DFT results

Within r²SCAN, Bi$_8$O$_8$TeS$_3$ (space group C2/m) is found to have a mean S–neighbor distance (20 nearest neighbors) of 3.544 Å and a mean Te–neighbor distance (20 nearest neighbors) of 3.588 Å.